First-principles data

r2SCAN predicts that interstitial N at the asymmetric 52.2° grain boundary (3 -4 0)/(2 -11 10) (Σ75) in fcc Cu (site ranked 12 of 90 from the most stable by a learned potential, 1.04 solute atoms per nm²) has a minimum N–Cu separation of 1.94 Å, a Bader charge qB of the N impurity of -1.23 e and a Voronoi atomic volume at the nitrogen solute of 7.9 Å3.